crystal & space group & case & theory & remark & result \\
\hline
InTe & P-6m2 & sheet, 1 layer & r2SCAN+D3(BJ) & - & E_vac − E_CBM 3.72 eV \\
In5P3As2(100) & Imm2 & t_film = 8.6 Å & PET-OMat-S (machine-learned potential) & - & surface energy σ 0.51 J m-2 \\
eta-AuSn4(001) & Ccce & t_film = 6.5 Å & PBEsol & doubtful & density of electronic states g(E) within roughly 0.2 eV on either side of the Fermi level 0.559 states/eV per atom \\
Ti3Co3SiGe2 & P-6 & - & PBEsol & - & formation energy from the elements -0.73 eV/atom \\